Computed values

Calculations on a C atom (bonded to H and 2 C; one of 4 alike) of intact adsorbed InCp on amorphous InGaZnO4 with 6.9 OH groups/nm² (at a coverage of 0.86/nm²) with r²SCAN ΔSCF on r²SCAN+rVV10 geometries (remark: not checked against measurements; one small patch, and a learned potential made the glass; the surface is metastable, as it has a lower form; partly dissociated, with a bond stretched by over 18%) yield a core-level C 1s binding-energy shift (relative to C bonded to H, 2 C and In in gaseous InCp) of -1.34 eV, an initial-state part of the C 1s shift (relative to C bonded to H, 2 C and In in gaseous InCp) of 0.03 eV and a final-state (screening) part of the C 1s shift (relative to C bonded to H, 2 C and In in gaseous InCp) of -1.37 eV.